Relaxed structures from a DFT study of the reaction Ta-O-H* + AlMe3 → Ta-O-AlMe2* + CH4 (next cycle's ligand exchange; following O-H* + TaCl5 → O-TaCl4* + HCl and then O-TaCl4* + H2O → O-TaCl3(OH)* + HCl and then O-TaCl3(OH)* + H2O → O-TaCl2(OH)2* + HCl and then O-TaCl2(OH)2* + H2O → O-TaCl(OH)3* + HCl and then O-TaCl(OH)3* + H2O → O-Ta(OH)4* + HCl; the grafted Ta is bonded to one O and one OH of the surface) on α-cristobalite SiO2(101) with 4.9 single silanols per nm²

They can include metastable forms, forms that only their symmetry keeps from distorting, and reference structures, such as a clean host or a free molecule. Many lattices were held, and may come from another functional. Learned potentials proposed many of the starting structures, and made any amorphous part.

A slab (19 H, 68 O, 32 Si and 1 Ta atoms), relaxed in r2SCAN+rVV10 with the first 40 atoms held:
120
Lattice="12.8567 0 0 -2.0524 12.6918 0 0 0 25" pbc="T T F"
H 7.08 2.814 6
H 3.353 5.987 6
H -0.375 9.16 6
H 8.755 12.333 6
H 1.73 0.184 6.474
H 10.859 3.357 6.474
H 7.132 6.53 6.474
H 3.405 9.703 6.474
O 5.86 1.102 7.332
O 2.133 4.275 7.332
O 11.262 7.448 7.332
O 7.535 10.621 7.332
Si 6.589 2.542 7.355
Si 2.862 5.715 7.355
Si -0.866 8.888 7.355
Si 8.264 12.061 7.355
Si 2.254 0.295 7.843
O 9.267 0.518 7.774
Si 11.383 3.467 7.843
O 5.539 3.691 7.774
Si 7.656 6.64 7.843
O 1.812 6.864 7.774
Si 3.929 9.813 7.843
O 10.941 10.037 7.774
O 0 2.816 7.898
O 9.129 5.989 7.898
O 5.402 9.162 7.898
O 1.675 12.335 7.898
Si 5.232 0.017 8.345
O 2.383 1.84 8.29
Si 1.505 3.19 8.345
O 11.512 5.013 8.29
Si 10.634 6.363 8.345
O 7.785 8.186 8.29
Si 6.907 9.536 8.345
O 4.058 11.358 8.29
O 7.806 2.577 8.414
O 4.078 5.75 8.414
O 0.351 8.923 8.414
O 9.481 12.096 8.414
Si 9.108 1.721 8.854
O 10.408 2.677 8.865
Si 5.378 4.89 8.851
O 6.678 5.851 8.865
Si 1.652 8.062 8.852
O 2.953 9.021 8.866
Si 10.783 11.238 8.856
O -0.774 12.196 8.865
O 5.222 0.682 9.812
O 1.524 3.853 9.812
O 10.66 7.018 9.818
O 6.895 10.182 9.827
O 5.195 4.296 10.342
O 1.469 7.453 10.337
O 8.939 1.156 10.363
O 10.605 10.662 10.357
O 0.075 2.203 11.239
O 9.155 5.396 11.223
Si 4.55 0.482 11.263
Si 0.848 3.628 11.253
Si 9.966 6.799 11.251
O 5.428 8.585 11.31
Si 6.237 9.989 11.285
O 1.715 11.757 11.275
O 3.552 1.703 11.6
O -0.184 4.834 11.566
O 8.962 8.024 11.566
O 5.237 11.214 11.621
Si 9.419 1.412 11.892
Si 5.659 4.54 11.875
Si 1.92 7.707 11.874
Si 11.08 10.889 11.894
O 10.88 0.804 12.185
O 9.526 2.984 12.237
O 7.13 3.937 12.154
O 5.789 6.122 12.182
O 3.387 7.092 12.171
O 2.056 9.283 12.167
O -0.309 10.283 12.166
O -1.669 12.46 12.246
O 5.753 0.529 12.344
Si 12.441 1.162 12.389
O 2.002 3.682 12.381
Si 8.672 4.348 12.367
O 11.113 6.805 12.393
Si 4.934 7.471 12.38
O 7.42 10.013 12.388
Si 1.249 10.665 12.388
Si -0.413 5.943 12.729
Si 8.734 9.131 12.729
Si 5.013 12.378 12.722
Si 3.314 2.811 12.771
O 4.601 3.8 12.844
O 0.85 6.95 12.824
O 10.014 10.114 12.841
O 8.354 0.65 12.855
O -0.138 1.836 13.846
O 8.912 5.034 13.828
O 1.605 11.25 13.841
O 5.174 8.044 13.897
H 0.791 1.829 14.135
H 9.826 5.003 14.15
O -0.763 5.202 14.138
O 8.356 8.382 14.129
O 2.933 2.131 14.181
H 6.101 8.17 14.157
O 4.685 11.665 14.167
H -0.361 4.34 14.3
H 8.725 7.502 14.274
H 3.563 1.506 14.633
H 3.974 8.938 14.836
H 5.172 11.9 14.971
O 3.27 9.456 15.273
O 4.566 0.489 15.437
Ta 2.626 11.198 15.5
H 5.174 0.956 16.021
O 1.256 10.808 16.73
O 4.12 11.667 16.726
H 0.686 11.464 17.141
H 4.515 10.935 17.21

A slab (19 H, 68 O, 32 Si and 1 Ta atoms), relaxed in r2SCAN+rVV10 with the first 40 atoms held:
120
Lattice="12.8567 0 0 -2.0524 12.6918 0 0 0 25" pbc="T T F"
H 7.08 2.814 6
H 3.353 5.987 6
H -0.375 9.16 6
H 8.755 12.333 6
H 1.73 0.184 6.474
H 10.859 3.357 6.474
H 7.132 6.53 6.474
H 3.405 9.703 6.474
O 5.86 1.102 7.332
O 2.133 4.275 7.332
O 11.262 7.448 7.332
O 7.535 10.621 7.332
Si 6.589 2.542 7.355
Si 2.862 5.715 7.355
Si -0.866 8.888 7.355
Si 8.264 12.061 7.355
Si 2.254 0.295 7.843
O 9.267 0.518 7.774
Si 11.383 3.467 7.843
O 5.539 3.691 7.774
Si 7.656 6.64 7.843
O 1.812 6.864 7.774
Si 3.929 9.813 7.843
O 10.941 10.037 7.774
O 0 2.816 7.898
O 9.129 5.989 7.898
O 5.402 9.162 7.898
O 1.675 12.335 7.898
Si 5.232 0.017 8.345
O 2.383 1.84 8.29
Si 1.505 3.19 8.345
O 11.512 5.013 8.29
Si 10.634 6.363 8.345
O 7.785 8.186 8.29
Si 6.907 9.536 8.345
O 4.058 11.358 8.29
O 7.806 2.577 8.414
O 4.078 5.75 8.414
O 0.351 8.923 8.414
O 9.481 12.096 8.414
Si 9.108 1.721 8.854
O 10.408 2.677 8.865
Si 5.378 4.89 8.851
O 6.678 5.851 8.865
Si 1.652 8.062 8.851
O 2.953 9.021 8.866
Si 10.783 11.238 8.856
O -0.774 12.195 8.865
O 5.222 0.682 9.812
O 1.524 3.853 9.812
O 10.661 7.018 9.818
O 6.894 10.181 9.827
O 5.194 4.296 10.342
O 1.469 7.451 10.336
O 8.938 1.157 10.363
O 10.605 10.663 10.358
O 0.076 2.202 11.24
O 9.156 5.395 11.222
Si 4.55 0.483 11.263
Si 0.851 3.627 11.254
Si 9.967 6.798 11.251
O 5.428 8.585 11.311
Si 6.237 9.988 11.285
O 1.714 11.759 11.274
O 3.552 1.703 11.601
O -0.181 4.834 11.567
O 8.963 8.023 11.565
O 5.237 11.214 11.623
Si 9.42 1.412 11.892
Si 5.658 4.539 11.875
Si 1.921 7.707 11.871
Si 11.08 10.89 11.895
O 10.881 0.804 12.182
O 9.527 2.984 12.238
O 7.13 3.937 12.152
O 5.789 6.121 12.183
O 3.386 7.091 12.172
O 2.056 9.283 12.162
O -0.309 10.283 12.166
O -1.669 12.46 12.247
O 5.754 0.528 12.343
Si 12.441 1.162 12.391
O 2.004 3.684 12.381
Si 8.671 4.347 12.366
O 11.113 6.802 12.394
Si 4.933 7.47 12.38
O 7.421 10.011 12.388
Si 1.249 10.665 12.385
Si -0.412 5.942 12.728
Si 8.735 9.129 12.728
Si 5.014 12.378 12.724
Si 3.315 2.81 12.775
O 4.602 3.799 12.845
O 0.849 6.954 12.825
O 10.014 10.112 12.841
O 8.354 0.65 12.855
O -0.143 1.839 13.847
O 8.91 5.037 13.827
O 1.607 11.244 13.84
O 5.173 8.043 13.898
O -0.755 5.204 14.141
O 8.36 8.377 14.128
H 0.781 1.814 14.152
O 2.93 2.132 14.183
H 9.823 5 14.151
H 6.099 8.174 14.156
O 4.686 11.666 14.169
H -0.357 4.339 14.298
H 8.716 7.489 14.26
H 3.553 1.505 14.643
H 3.971 8.94 14.825
H 5.167 11.909 14.975
O 3.266 9.46 15.259
O 4.563 0.49 15.447
Ta 2.622 11.205 15.503
H 5.145 0.958 16.055
O 1.244 10.831 16.731
O 4.121 11.654 16.727
H 0.955 9.944 16.961
H 4.529 10.922 17.199

A slab (19 H, 68 O, 32 Si and 1 Ta atoms), relaxed in r2SCAN+rVV10 with the first 40 atoms held:
120
Lattice="12.8567 0 0 -2.0524 12.6918 0 0 0 25" pbc="T T F"
H 7.08 2.814 6
H 3.353 5.987 6
H -0.375 9.16 6
H 8.755 12.333 6
H 1.73 0.184 6.474
H 10.859 3.357 6.474
H 7.132 6.53 6.474
H 3.405 9.703 6.474
O 5.86 1.102 7.332
O 2.133 4.275 7.332
O 11.262 7.448 7.332
O 7.535 10.621 7.332
Si 6.589 2.542 7.355
Si 2.862 5.715 7.355
Si -0.866 8.888 7.355
Si 8.264 12.061 7.355
Si 2.254 0.295 7.843
O 9.267 0.518 7.774
Si 11.383 3.467 7.843
O 5.539 3.691 7.774
Si 7.656 6.64 7.843
O 1.812 6.864 7.774
Si 3.929 9.813 7.843
O 10.941 10.037 7.774
O 0 2.816 7.898
O 9.129 5.989 7.898
O 5.402 9.162 7.898
O 1.675 12.335 7.898
Si 5.232 0.017 8.345
O 2.383 1.84 8.29
Si 1.505 3.19 8.345
O 11.512 5.013 8.29
Si 10.634 6.363 8.345
O 7.785 8.186 8.29
Si 6.907 9.536 8.345
O 4.058 11.358 8.29
O 7.806 2.577 8.414
O 4.078 5.75 8.414
O 0.351 8.923 8.414
O 9.481 12.096 8.414
Si 9.108 1.721 8.853
O 10.408 2.678 8.866
Si 5.378 4.89 8.851
O 6.678 5.85 8.865
Si 1.651 8.063 8.852
O 2.954 9.021 8.866
Si 10.783 11.238 8.856
O -0.774 12.196 8.865
O 5.222 0.677 9.815
O 1.522 3.858 9.809
O 10.66 7.017 9.818
O 6.898 10.182 9.827
O 5.194 4.291 10.341
O 1.47 7.456 10.339
O 8.939 1.156 10.362
O 10.603 10.664 10.358
O 0.078 2.207 11.238
O 9.149 5.402 11.224
Si 4.546 0.48 11.265
Si 0.848 3.635 11.25
Si 9.965 6.802 11.251
O 5.426 8.587 11.307
Si 6.239 9.988 11.284
O 1.71 11.757 11.282
O 3.553 1.705 11.6
O -0.187 4.839 11.563
O 8.963 8.03 11.562
O 5.243 11.218 11.621
Si 9.424 1.415 11.889
Si 5.656 4.536 11.874
Si 1.919 7.714 11.876
Si 11.079 10.893 11.895
O 10.884 0.81 12.183
O 9.527 2.988 12.232
O 7.128 3.936 12.157
O 5.786 6.119 12.173
O 3.385 7.098 12.174
O 2.051 9.288 12.172
O -0.314 10.282 12.169
O -1.668 12.465 12.244
O 5.75 0.523 12.349
Si 12.446 1.167 12.39
O 2.006 3.696 12.372
Si 8.67 4.349 12.367
O 11.109 6.806 12.395
Si 4.935 7.47 12.375
O 7.416 10.011 12.392
Si 1.243 10.67 12.4
Si -0.415 5.945 12.727
Si 8.734 9.133 12.729
Si 5.018 12.383 12.719
Si 3.308 2.813 12.769
O 4.601 3.795 12.847
O 0.848 6.954 12.825
O 10.009 10.121 12.842
O 8.359 0.653 12.853
O -0.138 1.846 13.844
O 8.912 5.031 13.83
O 5.186 8.037 13.891
O 1.588 11.26 13.851
H 0.788 1.826 14.145
H 9.828 5.002 14.147
O -0.761 5.203 14.137
O 8.36 8.378 14.127
O 2.907 2.135 14.173
H 6.111 8.155 14.159
O 4.679 11.699 14.178
H -0.362 4.337 14.293
H 8.729 7.497 14.268
H 3.516 1.485 14.624
H 3.993 8.945 14.764
H 5.288 11.747 14.928
O 3.286 9.485 15.171
O 4.548 0.509 15.416
Ta 2.662 11.213 15.491
H 5.237 1.064 15.79
O 1.293 10.872 16.739
O 4.162 11.537 16.732
H 1.12 10.003 17.11
H 4.114 12.178 17.445

A slab (19 H, 68 O, 32 Si and 1 Ta atoms), relaxed in r2SCAN+rVV10 with the first 40 atoms held:
120
Lattice="12.8567 0 0 -2.0524 12.6918 0 0 0 25" pbc="T T F"
H 7.08 2.814 6
H 3.353 5.987 6
H -0.375 9.16 6
H 8.755 12.333 6
H 1.73 0.184 6.474
H 10.859 3.357 6.474
H 7.132 6.53 6.474
H 3.405 9.703 6.474
O 5.86 1.102 7.332
O 2.133 4.275 7.332
O 11.262 7.448 7.332
O 7.535 10.621 7.332
Si 6.589 2.542 7.355
Si 2.862 5.715 7.355
Si -0.866 8.888 7.355
Si 8.264 12.061 7.355
Si 2.254 0.294 7.843
O 9.266 0.518 7.774
Si 11.383 3.467 7.843
O 5.539 3.691 7.774
Si 7.656 6.64 7.843
O 1.812 6.864 7.774
Si 3.929 9.813 7.843
O 10.942 10.037 7.774
O 0 2.816 7.898
O 9.129 5.989 7.898
O 5.402 9.162 7.898
O 1.675 12.335 7.898
Si 5.232 0.017 8.345
O 2.383 1.84 8.29
Si 1.505 3.19 8.345
O 11.512 5.013 8.29
Si 10.634 6.363 8.345
O 7.785 8.186 8.29
Si 6.907 9.536 8.345
O 4.058 11.358 8.29
O 7.806 2.577 8.414
O 4.078 5.75 8.414
O 0.351 8.923 8.414
O 9.48 12.096 8.414
Si 9.108 1.72 8.854
O 10.407 2.678 8.866
Si 5.378 4.89 8.852
O 6.678 5.851 8.865
Si 1.652 8.063 8.851
O 2.953 9.022 8.866
Si 10.783 11.237 8.854
O -0.775 12.196 8.866
O 5.225 0.688 9.809
O 1.519 3.851 9.815
O 10.652 7.018 9.82
O 6.896 10.187 9.825
O 5.197 4.297 10.344
O 1.476 7.456 10.338
O 8.943 1.142 10.359
O 10.608 10.649 10.35
O 9.151 5.413 11.246
Si 4.549 0.496 11.259
O 0.056 2.232 11.263
Si 0.846 3.647 11.262
Si 9.965 6.813 11.259
O 5.436 8.592 11.313
Si 6.238 9.999 11.282
O 1.707 11.776 11.271
O 3.556 1.721 11.594
O -0.167 4.869 11.574
O 8.967 8.045 11.575
O 5.233 11.222 11.615
Si 9.424 1.406 11.886
Si 5.666 4.545 11.876
Si 1.934 7.726 11.869
Si 11.09 10.896 11.881
O 2.075 9.303 12.148
O 10.882 0.794 12.189
O 9.534 2.982 12.206
O 7.134 3.935 12.155
O 5.797 6.127 12.178
O 3.395 7.102 12.173
O -0.302 10.284 12.162
O -1.652 12.472 12.2
O 5.751 0.536 12.342
Si 12.443 1.159 12.392
O 2.003 3.693 12.388
Si 8.678 4.34 12.373
O 11.116 6.827 12.397
Si 4.944 7.477 12.381
O 7.421 10.034 12.385
Si 1.254 10.676 12.38
Si -0.403 5.98 12.732
Si 8.739 9.161 12.729
Si 5.012 12.384 12.718
Si 3.319 2.822 12.772
O 4.604 3.812 12.848
O 0.859 6.987 12.829
O 10.021 10.139 12.84
O 8.354 0.655 12.852
O 8.921 4.985 13.849
O 1.608 11.255 13.836
O -0.133 1.782 13.868
O 5.186 8.045 13.899
H 0.799 1.791 14.144
O 8.356 8.434 14.14
O 2.942 2.134 14.178
H 9.836 4.957 14.165
O -0.753 5.258 14.151
H 6.112 8.166 14.162
O 4.683 11.669 14.162
H -0.245 4.478 14.399
H 8.811 7.614 14.361
H 3.575 1.511 14.629
H 3.982 8.94 14.833
H 5.176 11.898 14.965
O 3.273 9.455 15.267
O 4.572 0.489 15.437
Ta 2.631 11.198 15.494
H 5.181 0.953 16.022
O 1.258 10.805 16.721
O 4.124 11.662 16.723
H 0.688 11.46 17.132
H 4.518 10.927 17.203

A slab (19 H, 68 O, 32 Si and 1 Ta atoms), relaxed in r2SCAN+rVV10 with the first 40 atoms held:
120
Lattice="12.8567 0 0 -2.0524 12.6918 0 0 0 27.5" pbc="T T F"
H 7.08 2.814 6
H 3.353 5.987 6
H -0.375 9.16 6
H 8.755 12.333 6
H 1.73 0.184 6.474
H 10.859 3.357 6.474
H 7.132 6.53 6.474
H 3.405 9.703 6.474
O 5.86 1.102 7.332
O 2.133 4.275 7.332
O 11.262 7.448 7.332
O 7.535 10.621 7.332
Si 6.589 2.542 7.355
Si 2.862 5.715 7.355
Si -0.866 8.888 7.355
Si 8.264 12.061 7.355
Si 2.254 0.295 7.843
O 9.267 0.518 7.773
Si 11.383 3.467 7.843
O 5.539 3.691 7.773
Si 7.656 6.64 7.843
O 1.812 6.864 7.773
Si 3.929 9.813 7.843
O 10.941 10.037 7.773
O 0 2.816 7.898
O 9.129 5.989 7.898
O 5.402 9.162 7.898
O 1.675 12.335 7.898
Si 5.232 0.017 8.345
O 2.383 1.84 8.29
Si 1.505 3.19 8.345
O 11.512 5.013 8.29
Si 10.634 6.363 8.345
O 7.785 8.186 8.29
Si 6.907 9.536 8.345
O 4.058 11.358 8.29
O 7.806 2.577 8.414
O 4.078 5.75 8.414
O 0.351 8.923 8.414
O 9.481 12.096 8.414
Si 9.108 1.721 8.854
O 10.408 2.678 8.865
Si 5.378 4.89 8.851
O 6.678 5.851 8.865
Si 1.651 8.063 8.851
O 2.953 9.021 8.866
Si 10.783 11.238 8.856
O -0.774 12.195 8.865
O 5.22 0.682 9.812
O 1.523 3.85 9.814
O 10.659 7.017 9.818
O 6.895 10.18 9.828
O 5.194 4.297 10.343
O 1.47 7.452 10.336
O 8.939 1.156 10.363
O 10.603 10.661 10.357
O 0.073 2.204 11.247
O 9.153 5.395 11.225
Si 4.548 0.485 11.263
Si 0.85 3.627 11.257
Si 9.966 6.797 11.251
O 5.427 8.585 11.312
Si 6.237 9.988 11.285
O 1.711 11.761 11.275
O 3.552 1.705 11.603
O -0.179 4.837 11.568
O 8.962 8.023 11.566
O 5.237 11.215 11.618
Si 9.419 1.411 11.892
Si 5.657 4.54 11.876
Si 1.921 7.71 11.871
Si 11.078 10.888 11.894
O 10.88 0.803 12.186
O 9.526 2.983 12.237
O 7.128 3.936 12.155
O 5.789 6.122 12.184
O 3.385 7.092 12.172
O 2.057 9.285 12.16
O -0.311 10.281 12.166
O -1.67 12.459 12.243
O 5.753 0.528 12.343
Si 12.44 1.16 12.394
O 2.003 3.684 12.384
Si 8.67 4.345 12.368
O 11.112 6.803 12.394
Si 4.933 7.471 12.38
O 7.419 10.011 12.389
Si 1.247 10.666 12.384
Si -0.411 5.946 12.728
Si 8.733 9.13 12.729
Si 5.013 12.377 12.722
Si 3.315 2.81 12.778
O 4.601 3.801 12.848
O 0.849 6.958 12.825
O 10.013 10.113 12.843
O 8.353 0.65 12.855
O 8.91 5.032 13.83
O 1.601 11.243 13.84
O -0.143 1.829 13.853
O 5.171 8.042 13.898
O -0.755 5.21 14.142
O 8.359 8.377 14.129
H 0.78 1.804 14.158
O 2.933 2.132 14.186
H 9.823 4.994 14.154
H 6.097 8.175 14.157
O 4.686 11.659 14.163
H -0.345 4.353 14.309
H 8.715 7.489 14.261
H 3.556 1.505 14.644
H 3.968 8.937 14.822
H 5.155 11.904 14.975
O 3.261 9.456 15.254
O 4.566 0.487 15.444
Ta 2.62 11.202 15.499
H 5.152 0.953 16.05
O 1.248 10.831 16.735
O 4.128 11.649 16.714
H 0.949 9.945 16.956
H 4.536 10.917 17.186

A slab (1 Al, 3 C, 28 H, 68 O, 32 Si and 1 Ta atoms), relaxed in r2SCAN+rVV10 with the first 40 atoms held:
133
Lattice="12.8567 0 0 -2.0524 12.6918 0 0 0 27.5" pbc="T T F"
H 7.08 2.814 6
H 3.353 5.987 6
H -0.375 9.16 6
H 8.755 12.333 6
H 1.73 0.184 6.474
H 10.859 3.357 6.474
H 7.132 6.53 6.474
H 3.405 9.703 6.474
O 5.86 1.102 7.332
O 2.133 4.275 7.332
O 11.262 7.448 7.332
O 7.535 10.621 7.332
Si 6.589 2.542 7.355
Si 2.862 5.715 7.355
Si -0.866 8.888 7.355
Si 8.264 12.061 7.355
Si 2.254 0.294 7.843
O 9.266 0.518 7.774
Si 11.383 3.467 7.843
O 5.539 3.691 7.774
Si 7.656 6.64 7.843
O 1.812 6.864 7.774
Si 3.929 9.813 7.843
O 10.942 10.037 7.774
O 0 2.816 7.898
O 9.129 5.989 7.898
O 5.402 9.162 7.898
O 1.675 12.335 7.898
Si 5.232 0.017 8.345
O 2.383 1.84 8.29
Si 1.505 3.19 8.345
O 11.512 5.013 8.29
Si 10.634 6.363 8.345
O 7.785 8.186 8.29
Si 6.907 9.536 8.345
O 4.058 11.358 8.29
O 7.806 2.577 8.414
O 4.078 5.75 8.414
O 0.351 8.923 8.414
O 9.48 12.096 8.414
Si 9.103 1.72 8.846
Si 5.379 4.891 8.848
O 10.407 2.672 8.868
O 6.677 5.853 8.866
Si 1.651 8.062 8.853
O 2.953 9.022 8.867
Si 10.784 11.241 8.851
O -0.773 12.198 8.865
O 5.23 0.653 9.829
O 1.539 3.836 9.821
O 10.634 7.006 9.829
O 6.93 10.176 9.831
O 8.872 1.126 10.331
O 5.203 4.284 10.332
O 1.478 7.456 10.343
O 10.621 10.666 10.35
Si 4.558 0.471 11.284
O 0.03 2.253 11.259
Si 0.871 3.637 11.273
O 9.197 5.388 11.306
Si 9.992 6.799 11.294
O 5.433 8.551 11.251
Si 6.256 9.944 11.271
O 1.712 11.755 11.32
O 3.587 1.704 11.623
O -0.127 4.873 11.572
O 8.996 8.03 11.635
O 5.25 11.166 11.614
Si 9.421 1.355 11.836
Si 5.697 4.515 11.856
Si 1.943 7.701 11.876
Si -1.763 10.933 11.879
O 10.876 0.695 12.011
O 7.16 3.888 12.115
O 9.558 2.92 12.186
O 5.84 6.101 12.156
O 3.415 7.087 12.158
O 2.069 9.28 12.171
O -0.316 10.285 12.18
O -1.629 12.506 12.207
Si 12.394 1.159 12.347
Si 4.97 7.437 12.333
O 5.759 0.48 12.382
O 2.024 3.656 12.402
Si 8.702 4.28 12.388
O 11.165 6.827 12.406
O 7.383 9.938 12.429
Si 1.241 10.645 12.407
Si 5.033 12.341 12.698
O 8.377 0.595 12.832
Si 3.35 2.812 12.801
O 4.631 3.816 12.836
Si -0.373 5.954 12.756
Si 8.77 9.166 12.772
O 9.997 10.21 12.823
O 0.896 6.958 12.855
O 12.533 1.844 13.808
O 5.25 8.033 13.844
O 8.885 4.845 13.895
O 1.604 11.196 13.883
O 3.073 2.153 14.232
H 9.794 4.958 14.205
O -0.715 5.193 14.151
H 6.154 7.932 14.178
O 8.494 8.522 14.239
O 4.726 11.611 14.173
H -0.318 4.325 14.294
H 5.365 10.922 14.406
H 0.039 1.278 14.513
H -1.171 8.956 14.453
H 3.728 1.541 14.635
H 9.268 8.224 14.734
H -0.809 12.371 14.724
H 4.078 8.88 14.759
O 3.427 9.473 15.185
O 4.846 0.473 15.35
Ta 2.777 11.212 15.43
H 10.414 12.091 15.373
C -1.014 8.84 15.531
C -1.382 12.191 15.641
H -0.198 8.119 15.661
H 5.513 0.952 15.853
H 10.953 8.346 15.956
H 0.787 0.371 16.297
Al -0.726 10.536 16.514
O 1.199 10.849 16.586
O 3.853 11.457 17.032
H 4.335 10.753 17.472
H 1.41 10.912 17.527
C -1 10.411 18.469
H 10.787 10.398 18.713
H -0.58 9.497 18.907
H -0.584 11.258 19.032

A slab (1 Al, 3 C, 28 H, 68 O, 32 Si and 1 Ta atoms), relaxed in r2SCAN+rVV10 with the first 40 atoms held:
133
Lattice="12.8567 0 0 -2.0524 12.6918 0 0 0 27.5" pbc="T T F"
H 7.08 2.814 6
H 3.353 5.987 6
H -0.375 9.16 6
H 8.755 12.333 6
H 1.73 0.184 6.474
H 10.859 3.357 6.474
H 7.132 6.53 6.474
H 3.405 9.703 6.474
O 5.86 1.102 7.332
O 2.133 4.275 7.332
O 11.262 7.448 7.332
O 7.535 10.621 7.332
Si 6.589 2.542 7.355
Si 2.862 5.715 7.355
Si -0.866 8.888 7.355
Si 8.264 12.061 7.355
Si 2.254 0.294 7.843
O 9.266 0.518 7.774
Si 11.383 3.467 7.843
O 5.539 3.691 7.774
Si 7.656 6.64 7.843
O 1.812 6.864 7.774
Si 3.929 9.813 7.843
O 10.942 10.037 7.774
O 0 2.816 7.898
O 9.129 5.989 7.898
O 5.402 9.162 7.898
O 1.675 12.335 7.898
Si 5.232 0.017 8.345
O 2.383 1.84 8.29
Si 1.505 3.19 8.345
O 11.512 5.013 8.29
Si 10.634 6.363 8.345
O 7.785 8.186 8.29
Si 6.907 9.536 8.345
O 4.058 11.358 8.29
O 7.806 2.577 8.414
O 4.078 5.75 8.414
O 0.351 8.923 8.414
O 9.48 12.096 8.414
Si 9.103 1.721 8.84
Si 10.781 11.241 8.849
O 10.409 2.672 8.869
Si 5.379 4.89 8.85
O 6.678 5.853 8.865
Si 1.651 8.063 8.857
O 2.953 9.022 8.866
O -0.771 12.193 8.867
O 1.561 3.855 9.81
O 10.649 7.012 9.825
O 6.941 10.181 9.826
O 5.205 0.6 9.854
O 8.868 1.128 10.323
O 5.217 4.28 10.336
O 1.476 7.479 10.354
O 10.585 10.679 10.35
O 0.142 2.196 11.224
O 5.457 8.546 11.237
Si 0.914 3.619 11.265
O 9.22 5.372 11.278
Si 10.014 6.781 11.288
Si 6.271 9.942 11.267
Si 4.614 0.455 11.35
O 1.799 11.735 11.531
O -0.135 4.808 11.577
O 9.014 8.003 11.644
O 5.273 11.167 11.613
O 3.634 1.685 11.678
Si 9.473 1.351 11.804
O 10.935 0.693 11.91
Si 5.727 4.514 11.856
Si 1.958 7.678 11.892
Si -1.764 10.902 11.871
O 7.192 3.885 12.111
O 5.871 6.1 12.147
O 3.44 7.067 12.122
O -0.315 10.235 12.093
O 9.602 2.913 12.167
Si 12.439 1.138 12.312
Si 4.99 7.433 12.321
O 2.07 9.241 12.265
O -1.606 12.464 12.26
O 5.869 0.526 12.387
O 2.07 3.671 12.386
Si 8.739 4.268 12.37
O 11.191 6.796 12.397
O 7.411 9.942 12.414
Si 1.21 10.587 12.513
Si 5.117 12.341 12.708
O 8.483 0.571 12.829
Si 3.382 2.823 12.822
O 4.671 3.814 12.849
Si -0.36 5.904 12.751
O 0.926 6.882 12.847
Si 8.774 9.142 12.771
O 10.018 10.168 12.836
O 12.503 1.875 13.756
O 5.248 8.036 13.825
O 8.953 4.843 13.871
O -0.723 5.147 14.145
O 1.292 11.026 14.07
H 9.87 4.89 14.18
H 6.156 7.991 14.158
O 8.441 8.495 14.226
O 4.835 11.671 14.197
O 3.068 2.201 14.264
H -0.342 4.269 14.277
H -1.21 8.678 14.387
H -0.017 1.346 14.498
H 5.559 11.146 14.562
H 3.68 1.54 14.662
H 9.132 7.994 14.673
H 4.066 8.972 14.69
H 10.727 12.072 14.969
H 5.654 0.937 15.116
H 1.381 0.418 15.188
O 4.835 0.443 15.229
O 3.415 9.489 15.199
H 0.166 8.121 15.339
C -0.647 8.855 15.311
Al 0.006 10.695 15.426
C -1.214 12.227 15.55
Ta 2.88 11.227 15.667
H -1.312 8.628 16.155
O 1.357 10.927 16.611
H -1.504 12.415 16.589
O 4.15 11.508 17.053
H 4.413 10.884 17.733
H 10.728 10.386 18.186
H -0.383 10.503 18.525
C -1.356 10.245 18.942
H -1.349 9.204 19.263
H -1.566 10.888 19.797
